Calculated properties

formula	symmetry	system	functional	result	expt.
BaCaCdGa2GeO8	P3	-	HSE06	calculated least direct gap 3.60 eV	-
ferric oxide (Fe₂O₃)	Cmcm, no. 63	(0 1 0) slab	r²SCAN	work function 6.28 eV	Fe2O3 (R-3c): work function 5.4 eV (average for clean surface)
Ba₂CdAs₂	Pmmn, no. 59	-	DD-RSH-CAM with spin-orbit coupling	calculated excess of the least direct gap over the band gap by DD-RSH-CAM 0.00 eV	-
ZrRh₃Au₂	P-3m1, no. 164	compare: mixture	GGA-PBEsol	volume in PBEsol 15.61 Å³ per atom; formation energy in PBEsol -0.437 eV per atom	-